Mn2Fe2PdNi3 in No. 123 by PET-OMat-S (machine-learned potential) → stiffness matrix element C44 99.81 GPa, Hill-averaged Poisson ratio 0.313, longitudinal wave speed c_L in a polycrystal 5.264 km/s, polycrystalline transverse sound velocity 2.746 km/s, Debye temperature (elastic) 395.3 K
MnAg3Se4 in No. 121 by MACE-MPA-0 (machine-learned potential) → stiffness matrix element C44 12.57 GPa, Hill-averaged Poisson ratio 0.408, longitudinal wave speed c_L in a polycrystal 3.341 km/s, polycrystalline transverse sound velocity 1.317 km/s, Debye temperature (elastic) 149.6 K